When the initial uptake of (1,3-cyclohexadiene)(p-cymene)ruthenium after the inhibitor aniline (100 Pa; a full layer wherever it stays) on clean Ru(0001) surface versus an a-SiO2 surface with 4.1 OH groups per nm² (P_prec = 10 Pa) is calculated with transition-state theory on optB88-vdW//r2SCAN+rVV10 (no better than guessing on published processes) (remark: r2SCAN+rVV10 missed its lab check on sticking probabilities; first steps on ideal surfaces, not a film's selectivity; one patch of a glass that a learned potential made; the limits are for a further step that takes 1 s or no time; the slab has a lower form; this approach missed its lab check on selectivity; uptake on Ru(0001) may be too high; uptake on SiO2 may be too low), the lower limit of log10 of the uptake-rate ratio Ru(0001)/SiO2 at 150 °C is -1.3, the lower limit of log10 of the uptake-rate ratio Ru(0001)/SiO2 at 250 °C is -2.3, the lower limit of log10 of the uptake-rate ratio Ru(0001)/SiO2 at 350 °C is -2.6, the upper bound on log10 of the uptake-rate ratio, Ru(0001) to SiO2, at 150 °C is 2.8, the upper bound on log10 of the uptake-rate ratio, Ru(0001) to SiO2, at 250 °C is 4.9 and the upper bound on log10 of the uptake-rate ratio, Ru(0001) to SiO2, at 350 °C is 5.7.